| crystal | space group | case | method | remark | principal ⁶⁹Ga hyperfine value (smallest in size) [MHz] | principal ⁶⁹Ga hyperfine value (middle in size) [MHz] | principal ⁶⁹Ga hyperfine value (largest in size) [MHz] |
|---|---|---|---|---|---|---|---|
| zincblende gallium phosphide | F-43m, #216 | Te-vacancy pair (TeP–VP), charge +1, spin 1/2, about C1 symmetry, nucleus: Ga with 2 P at 2.41 to 2.43 Å, 1 Ga at 2.70 Å and 1 Te at 2.89 Å, 3.46 Å from the atom with the most spin | DFT-HSE06 | this charge is never the stable one; the isotropic part lacks core polarization | 144 | 156 | 205 |
| wurtzite GaN | P63mc | Zn on Ga's site next to a vacancy of Ga, charge -1, spin 3/2, about C1 symmetry, nucleus: Ga with 4 N at 1.90 to 1.96 Å, 1.9 Å from the atom with the most spin | DFT-HSE06 | the isotropic part lacks core polarization | -35.3 | -37.1 | -38.0 |
| monoclinic gallium oxide | - | F-Mg pair (FO–MgGa), charge +1, spin 1/2, on the O site with 3 Ga at a mean 1.91 Å and the Ga site with 6 O at a mean 2.00 Å, about C1 symmetry, nucleus: Ga with 6 O at 1.93 to 2.11 Å, 2.11 Å from the atom with the most spin | DFT-HSE06 | the isotropic part lacks core polarization | -37.9 | -38.6 | -39.3 |
| zincblende gallium arsenide | - | Os substituting for Ga (OsGa), charge 0, spin 1/2, about C3v symmetry, nucleus: Ga with 4 As at 2.45 Å, 8.09 Å from the atom with the most spin, mean of 3 alike | DFT-HSE06 | sensitive to the k-mesh; the isotropic part lacks core polarization | 30.8 | 31.4 | 34.0 |